DFT results

LDA predicts that Zr2Ta2Se7S (P-3m1) (middle pair) (remark: doubtful: it includes the strain energy of another functional's geometry) has a pair association energy (negative favors association) of 0.046 eV.
LDA predicts that SrIrIn2 (Cmcm) has a DOS near EF (about ±0.2 eV) of 0.507 states/eV per atom.
r2SCAN gives neutral interstitial selenium in Sc4CSe3 (Cmmm) (32-atom cell, from the pure elements) a formation energy of 1.99 eV.
MACE-MPA-0 (machine-learned potential) gives a neutral Cr vacancy (site 1 of 2) in Cr2TiW2N5 (P3m1) (40-atom cell, from the pure elements) a formation energy of 0.47 eV.
r2SCAN gives a BaYPd2Ga2(11-20) slab (P-3m1) (4.5 Å film) a mean distance to the closest neighbouring atom of 2.732 Å, a vertical distance between the film's topmost and bottommost nuclei of 2.622 Å and a minimum interatomic distance of 2.542 Å.
LDA gives gallium incorporated on the mercury sublattice in AgCuHgGeSe4 (I-4) (1 in 4) (remark: doubtful: it includes the strain energy of another functional's geometry) a substitution energy of -0.34 eV.
PBEsol gives the (100) surface of Ti3Zn2Ga (Cmmm) (4.0 Å film) a work function of 3.91 eV.
MACE-MPA-0 (machine-learned potential) predicts that CaAu4Al8 (I4/mmm) has a volume per atom of 17.8 Å³/atom.